Within r2SCAN+rVV10, the band of the C-H stretch of CH3 bonded to N (mixed with the antisymmetric C-H stretch of CH3 bonded to N; the 2nd highest in wavenumber of 3 such; one mode per cell) at the reacting site after the step O-H* + Hf(NMe2)4 → O-Hf(NMe2)3* + HNMe2 on AlN(10$\bar{1}$0) with 1 ML OH atop surface Al and 1 ML H atop surface N (one per site) (0.9 nm² cell) (remark: noisy force constants; the product may have lower forms) is found to have a bond-projected interatomic force constant in Cartesian coordinates of 27.1 eV/Å² and a fraction of the band's vibrational character from the assigned motion of 73 %.
The band of the O-H stretch of weakly hydrogen-bonded OH bonded to Si (one mode per cell) at the reacting site before the step O-H* + (O)2MoCl3* → (O)3MoCl2* + HCl (earlier: MoCl5 binds at O-H and loses Cl as HCl, then the grafted group loses Cl as HCl to another O-H) on amorphous SiO2 with 4.1 OH per nm² (1.5 nm² cell) was studied in r2SCAN+rVV10 (remark: one small patch, and a learned potential made the glass; noisy force constants), where its bond-projected interatomic force constant in Cartesian coordinates equals 48.8 eV/Å².